Calculated properties

InGaZnO4 quenched into the amorphous state at 270 K ps⁻¹, O atom (bonded to 2 In and 1 Ga at 1.87 to 2.15 Å), pristine structure from quench run 7 by LAK on r2SCAN geometries (remark: such values missed their lab check; a learned potential made the glass) → ¹⁷O quadrupolar coupling constant C_Q 4.87 MHz